Computed values

1. (101) surface of α-cristobalite SiO2 with 4.9 Q³ silanols/nm², band of the C-C stretch of CH bonded to two C (mixed with the bend of CH bonded to two C; the 3rd highest in wavenumber of 4 such; one mode per cell) at the reacting site after the step O-H* + SiPh(OMe)3 → O-SiPh(OMe)2* + MeOH, 1.6 nm² cell: rev-vdW-DF2 (remark: not checked against measurements; the product may have lower forms) infrared intensity (per cell, field normal to the surface) 1.1 km/mol